Simulation summary

At the PET-OMat-S (machine-learned potential) level, Ce4Cu3PtIn2 [Amm2, No. 38] shows a Voigt–Reuss–Hill shear modulus of 26.07 GPa, a Hill-averaged Young's modulus of 69.20 GPa, a highest Γ-point phonon frequency of the simulation cell of 166.2 cm-1, a ΔH_mix relative to Ce2Pt2In (P4/mbm) and Ce2Cu2In (P4/mbm) of -14.20 meV atom⁻¹, a Poisson's ratio (Voigt–Reuss–Hill average) of 0.327 and a polycrystalline longitudinal elastic wave velocity v_l of 3.443 km s⁻¹.